DFT results

Formula; Symmetry; System; Method; Result
hexagonal close-packed Ru; -; (0001) slab, sites: 1; RPA, on RPBE's structures; "hydrogen adsorption energy in the random phase approximation -0.64 eV; nitrogen adsorption energy in the random phase approximation -0.78 eV; RPA adsorption energy of H relative to that of N 0.14 eV"
epsilon-Ag3Sn; Pmmn; (100) surface, sites: 1; RPA, on RPBE's structures; "hydrogen adsorption energy in the random phase approximation 0.20 eV; chlorine adsorption energy in the random phase approximation -0.82 eV; RPA adsorption energy of H relative to that of Cl 1.02 eV"